Calculated properties

RPBE gives diffusion of the Nb_{Al}-v_{Al} complex in face-centered cubic Al (path: the lowest for long-range travel) a migration barrier E_m of 1.91 eV.